First-principles data

r2SCAN+D3(BJ) gives CuAs2O4 (P42/mbc) (+0.75% biaxial strain in the (110) plane) (remark: doubtful) a direction-averaged hole mass mh (harmonic mean) of 2.681 m₀.
r²SCAN gives RbKCu4Cl4I2 (Pm) (+4.5% biaxial strain in the (100) plane) (remark: doubtful) a direction-averaged hole mass mh (harmonic mean) of 5.044 m₀.
r2SCAN+D3(BJ) predicts that C₃H₉ClSi (P2₁/m, monoclinic) (+3% biaxial strain in the (100) plane, other dimensions held) (remark: doubtful) has a direction-averaged hole mass mh (harmonic mean) of 2.359 m₀.
SCC-DFTB+LJ (tight binding) gives C₂₄H₁₆S₂ (P2₁/c, monoclinic) (at 1.5 GPa) (remark: doubtful) a direction-averaged hole mass mh (harmonic mean) of 5.706 m₀.
r2SCAN+D4 predicts that C₄H₁₀N₂O₂ (Pnma, orthorhombic) (+1.6% biaxial strain in the (100) plane) has a direction-averaged hole mass mh (harmonic mean) of 3.350 m₀, an energy relative to the unstrained structure of 0.670 meV/atom and a mean biaxial stress (tension positive) of 0.740 GPa.
r2SCAN-L gives InO (Immm, orthorhombic) a direction-averaged hole mass mh (harmonic mean) of 0.194 m₀.
LDA gives SnGe₄Te₅ (Cm, monoclinic) (-1% uniaxial strain along [100]) (remark: doubtful: the gap is so narrow that the bands may be inverted) a direction-averaged hole mass mh (harmonic mean) of 0.072 m₀.
HSE06+D3 predicts that As₄Te₃S₃ (Cm, monoclinic) (-1.2% biaxial strain in the (001) plane) (remark: doubtful) has a direction-averaged hole mass mh (harmonic mean) of 0.602 m₀.
rMS-RPBEl predicts that Bi₂SO₅ (P1, triclinic) (at 5 GPa) has a direction-averaged hole mass mh (harmonic mean) of 1.313 m₀.
optB88-vdW predicts that Ca₃AsClBr₂ (P4/mmm, tetragonal) has a direction-averaged hole mass mh (harmonic mean) of 0.373 m₀.
r2SCAN+D3(BJ) predicts that LiBi₄Sb₃O₁₄ (C2/c, monoclinic) (remark: doubtful) has a direction-averaged hole mass mh (harmonic mean) of 3.880 m₀.
GAM predicts that Li₂AlGaTe₄ (Pc, monoclinic) has a direction-averaged hole mass mh (harmonic mean) of 0.416 m₀.
r2SCAN+D3(BJ)+SOC gives C₂Cl₃N (P2₁/c, monoclinic) (at 1.5 GPa) a direction-averaged hole mass mh (harmonic mean) of 2.782 m₀.
r²SCAN predicts that Pb₆CdSTe₆ (R3m, rhombohedral) has a direction-averaged hole mass mh (harmonic mean) of 0.225 m₀.
PBEsol gives Mg₂PbBe₂Te₅ (R3m, rhombohedral) a direction-averaged hole mass mh (harmonic mean) of 0.718 m₀.
AK13 gives In2Si2O7 (C2/m) (-4.5% biaxial strain in the (010) plane, other dimensions held) (remark: doubtful) a direction-averaged hole mass mh (harmonic mean) of 2.784 m₀.